Calculated properties

When HfCu2Zn (Fm-3m) is calculated with DFT-r2SCAN (remark: metallic, and in good metals electrons carry most of the heat), the bulk over shear modulus is 2.84, the longitudinal sound speed is 4.45 km/s, the transverse sound speed is 2.18 km/s, the mean sound speed is 2.45 km/s, the Debye temperature is 300 K and the minimum lattice thermal conductivity is 0.83 W/(m K).
We ran DFT-r2SCAN on C5Ca4FeNi2 (C2/m) and found that its bulk over shear modulus is 2.32, its longitudinal sound speed is 6.11 km/s, its transverse sound speed is 3.20 km/s, its mean sound speed is 3.58 km/s, its Debye temperature is 424 K and its minimum lattice thermal conductivity is 1.1 W/(m K).